{"formula": "Ni3CoSi8", "sg": "#12", "xc": "LDA", "density of states N(E) averaged over approximately E_F ± 0.4 eV [states/eV per atom]": 0.231}
{"formula": "Zn2SrAs2", "sg": "#164", "case": "(11-20) surface plane, 4.3 Å thin film", "xc": "optB88-vdW", "remark": "doubtful: it includes the strain energy of another functional's geometry", "surface energy σ [J m-2]": 0.73}